First-principles data

Crystal	Symmetry	Functional	Calculated band gap [eV]
YbCl2	P63mc	HSE	3.36
LaYPd6	P4/mmm	r²SCAN	0.00
Cs2NaBiO3	R3m	HSEsol	3.66
Zn2GeSe4	I-42m	HSE06 with spin-orbit coupling	2.42
RbBr3	P4/mmm	r²SCAN+rVV10	1.51
Mo2NF5	P4/mmm	r²SCAN	1.98
LuCmO3	Cm	HSE	4.70
LiIn	Fd-3m	HSE	0.00